Computed values

orthorhombic SrPbHf<sub>2</sub>O<sub>6</sub> (space group Imm2), under biaxial strain of +0.75% in the (100) plane
functional: HSE06
calculated energy gap: 4.7 eV